compound & symmetry & method & result \\
\hline
Pd$_5$ZnAs & P4/mmm, No. 123 & PET-OMat-S (machine-learned potential) & elastic constant C$_{44}$ 64.30 GPa; Voigt-Reuss-Hill Poisson ratio ν$_{VRH}$ 0.341; longitudinal acoustic velocity (polycrystalline average) 4.602 km s⁻¹; transverse elastic wave velocity in the polycrystal 2.264 km s⁻¹; Debye temperature derived from elastic moduli 301.6 K \\
Ni$_2$PtPd & P4/mmm, No. 123 & r2SCAN & mean atomic volume 13.0 Å^3/atom \\